First-principles data

With MVS, we obtain for Ti₅Te₄ (I4/m, No. 87) a theoretical E_g of 0.00 eV.

With r²SCAN, we obtain for Ti₃Pd₂PtIn₃ (P6̄2m, No. 189) (uniaxially strained by +3.6% along [0001]) a theoretical E_g of 0.00 eV.

Calculations on Cs₂ScBr₅ (P4/mmm, No. 123) with HSE12s yield a theoretical E_g of 4.36 eV.

With HSE06+D3, we obtain for C₂H₅NO₂ (P2₁, No. 4) (at p = 4 GPa) a theoretical E_g of 6.97 eV.

With vdW-DF3-opt2, we obtain for In₂NP (P3m1, No. 156) (P3m1 atomic arrangement with 25% mixed pairs) a theoretical E_g of 0.00 eV.

With LDA, we obtain for ordered Sn₀.₄₃₇₅Ge₀.₄₃₇₅Si₀.₁₂₅ (P3m1, No. 156) ((101̄0) plane strained biaxially by -3%) a theoretical E_g of 0.00 eV.

With GGA-PBEsol, we obtain for AuAg4CuSn4 (Pm) (at 4 GPa) a theoretical E_g of 0.00 eV.

Calculations on Pd₃Te₈ (R3̄, No. 148) (at p = 4 GPa) with SCAN yield a theoretical E_g of 0.00 eV.